Task: estimate the rev-vdW-DF2 result for PoBiBr (P3m1, No. 156).
Answer: elastic stiffness c33 31.67 GPa, elastic stiffness c44 13.82 GPa and Poisson's ratio from the Hill-averaged bulk and shear moduli 0.276

Task: estimate the PET-OMat-S (machine-learned potential) result for Cr2Rh5Pt (I4/mmm, No. 139).
Answer: elastic stiffness c44 177.6 GPa, Poisson's ratio from the Hill-averaged bulk and shear moduli 0.230, polycrystalline longitudinal sound velocity 5.763 km/s, polycrystalline shear wave velocity 3.415 km/s and Debye characteristic temperature from elastic data 469.1 K

Q: What does rev-vdW-DF2 give for SbP5 (Cm, No. 8) (under biaxial strain of -3% in the (001) plane)?
A: The volume is 19.3 A^3/atom.

Task: estimate the SCAN result for Nb2MoO8 (Cmm2, No. 35) (lattice parameters set to V2MoO8 values) (remark: doubtful).
Answer: hole effective mass m_h* harmonically averaged over directions 2.078 m₀

Q: What does PBEsol give for WInO4 (Cmmm, No. 65)?
A: The frequency of the lowest Γ-point optical mode (negative values denote imaginary frequencies) is 99.15 1/cm.

Q: What does vdW-DF-C09 give for Mg2FePN4 (Fmm2, No. 42) (remark: doubtful: it includes the strain energy of another functional's geometry)?
A: The ΔE_f is -0.83 eV atom⁻¹.

Q: What does r²SCAN give for La4Zn2Al (R-3m, No. 166)?
A: The unit cell dimension a is 5.253 Å, the lattice parameter c is 25.43 Å, the crystal density is 5.848 g/cm³ and the average distance from each atom to its closest neighbor is 3.162 Å.

Task: estimate the HSE06 result for CaCdNb4O12 (C2/m, No. 12).
Answer: unit cell dimension a 11.12 Å, lattice parameter b 9.105 Å, lattice parameter c 5.250 Å, crystal density 5.070 g/cm³, average distance from each atom to its closest neighbor 2.011 Å and lattice angle β of the conventional cell 118.1 °

Task: estimate the HSE06 result for Ba6MoWO12 (R-3) (+1% biaxial strain in the (10-10) plane).
Answer: lattice parameter c 12.16 Å, crystal density 5.819 g/cm³, average distance from each atom to its closest neighbor 2.147 Å, shortest Ba–neighbor distance in the first coordination shell 2.632 Å, largest Ba–ligand distance in the first coordination shell 2.795 Å and lattice strain Δd/d_0 of the (10-10) planes -1.003 %

Task: estimate the LAK result for HfMn2Ga5 (I4/mmm, No. 139) (NSP calculation) (remark: doubtful: it includes the strain energy of another functional's geometry).
Answer: energy difference ΔE with respect to the ferromagnetically initialised state 1639 meV per Mn atom

Task: estimate the r²SCAN result for Ti3TaC3 (Cmcm, No. 63) (under biaxial strain of -0.8% in the (010) plane).
Answer: D(E) averaged from about 0.4 eV below to about 0.4 eV above E_F 0.335 states/eV per atom, elastic strain energy 2.342 meV/atom and half-trace of the in-plane stress tensor (compression negative) -4.147 GPa

Q: What does LDA give for YTi2S4I (P4/mmm, No. 123) (-3% equibiaxial strain in (001), other strain components zero)?
A: The D(E) averaged from about 0.2 eV below to about 0.2 eV above E_F is 0.625 states/eV per atom.

Q: What does MACE-MPA-0 (machine-learned potential) give for La2TbAg (P4/mmm, No. 123)?
A: The Debye characteristic temperature from elastic data is 153.2 K.

Task: estimate the r²SCAN result for Bi2Se3 (P31c) (remark: doubtful).
Answer: hole effective mass m_h* harmonically averaged over directions 0.537 m₀
When Bi2Se3 (R-3m) is measured, the hole mass is 0.25 m_e (density-of-states, from transport).

Task: estimate the PET-MAD-S 1.6 (machine-learned potential) result for Al3Sb2As (Cmcm, No. 63).
Answer: volume 21.7 A^3/atom

Q: What does r²SCAN give for SrB2PtO6 (R-3, No. 148) (under biaxial strain of -2.4% in the (0001) plane)?
A: The volume is 11.4 A^3/atom.